First-principles data

At the DFT-r2SCAN level, the metal with the most spin at an O vacancy holding one H (charge 0; with one electron trapped on metals) in amorphous In-Ga-Zn-O (In:Ga:Zn = 1:1:4) (remark: not checked against measurements; a learned potential made the glass; this method's Ga and In couplings were 30 to 70% too small in two measured radicals; the isotropic part lacks core polarization; such forms are almost never the stable ones; some sites may ionize in a larger cell; some sites have a separate and much higher structure than the next lower charge's) shows a ¹¹⁵In isotropic hyperfine interaction, mean over 4 In sites of 5075 MHz, a minimum ¹¹⁵In a_iso across the 4 sites where that metal is indium of 2350 MHz, a highest ¹¹⁵In Fermi contact hyperfine coupling over 4 sites where the metal in question is In of 7119 MHz, a 1σ dispersion of A_iso(¹¹⁵In) among 4 sites where that is In of 2063 MHz, an isotropic ⁶⁹Ga hyperfine coupling, mean over 5 sites where that is Ga of 1790 MHz and a lowest isotropic ⁶⁹Ga hyperfine coupling constant among 5 sites where that is Ga of 1194 MHz.

At the DFT-r2SCAN level, an In atom (neighbours O at 2.04, 2.11, 2.16 and 2.51 Å; nearest metal Zn at 3.05 Å; 1.94 Å from the defect) with the most spin in its sphere at an O vacancy with one H 4.1 Å away (charge 0; as H on metal; the missing O was bonded to 2 In and 1 Zn; the metals nearest to the vacant site are In at 1.8 Å, In at 1.9 Å, Zn at 2.2 Å, Zn at 2.5 Å and In at 3.5 Å) in amorphous InGaZnO4 of low density (5.24 g/cm³) (remark: not checked against measurements; a learned potential made the glass; this method's Ga and In couplings were 30 to 70% too small in two measured radicals; the isotropic part lacks core polarization; this form is never the stable one in HSE06) shows a ¹¹⁵In isotropic hyperfine coupling constant of 2695 MHz, an A_min(¹¹⁵In) (hyperfine principal value of smallest magnitude) of 2620 MHz, a ¹¹⁵In A-tensor principal value (middle by absolute value) of 2624 MHz and an A_max(¹¹⁵In) (hyperfine principal value of largest magnitude) of 2840 MHz.

According to HSE06 on r2SCAN geometries, an In atom (neighbours O at 2.04, 2.08, 2.15, 2.17 and 2.19 Å; nearest metal Ga at 2.99 Å; 4.38 Å from the defect) at an O vacancy with one H 3.5 Å away (charge 0; as H on metal; the missing O was bonded to 2 In, 1 Ga and 1 Zn; the metals nearest to the vacant site are Zn at 1.9 Å, In at 1.9 Å, Zn at 2.7 Å, In at 2.7 Å and In at 3.5 Å) in amorphous In-Ga-Zn-O (In:Ga:Zn = 4:1:1) (remark: not checked against measurements; a learned potential made the glass; it may ionize in a larger cell; this method's Ga and In couplings were 30 to 70% too small in two measured radicals; the isotropic part lacks core polarization; this form is never the stable one in HSE06) has a ¹¹⁵In isotropic hyperfine coupling constant of 57.8 MHz, an A_min(¹¹⁵In) (hyperfine principal value of smallest magnitude) of 56.4 MHz, a ¹¹⁵In A-tensor principal value (middle by absolute value) of 56.6 MHz and an A_max(¹¹⁵In) (hyperfine principal value of largest magnitude) of 60.4 MHz.